r²SCAN gives Cu at the Ir(111)/N-terminated wurtzite AlN(000-1) coincidence interface (lowest-energy interstitial site, 1 solute per 0.77 nm², 4:3 surface-cell coincidence, twist 30°, AlN strain 1% and 1%) (remark: not checked against measurements; an idealized interface, with no sites tried inside the AlN) an impurity segregation energy with respect to the substitutional position in bulk Ir (negative = attractive) of -0.55 eV.
GGA-PBEsol predicts that titanium at the coincidence-lattice interface of iridium (111) with the aluminum-terminated (0001) face of α-phase Al2O3 (1 solute per 0.77 nm², 3:1 surface unit cell match, twist angle 30°, Al2O3 strain -1.1% and -1.1%) (remark: not checked against measurements; an idealized interface, with no sites tried inside the Al2O3; the cell's two interfaces act on each other across the thin layer) has a solute binding energy at the most stable site relative to a substitutional site in bulk Ir, negative if bound of -0.54 eV.